Computed values

formula; space group; system; functional; electronic DOS in a window of about ±0.2 eV centered on the Fermi energy [states/eV per atom]
Hf2Zr3Rh3; Immm; (010) surface, 11.7 Å film; DFT (PBEsol); 0.921